Calculations on a Ga atom (bonded to 4 O; 3.42 Å from the defect) at an O vacancy holding one H (charge +1; as H on metal; the missing O was bonded to 2 In, 1 Ga and 1 Zn; nearest metals In at 2.1 Å, Zn at 2.2 Å, Ga at 2.2 Å, In at 2.8 Å and Ga at 3.3 Å) in a-InGaZnO4 (cooling rate 3 K/ps) with r2SCAN (remark: such values missed their lab check; a learned potential made the glass; includes a lasting rearrangement of the glass) yield a quadrupole coupling C_Q of ⁷¹Ga of 11.8 MHz and a field-gradient asymmetry η of 0.83.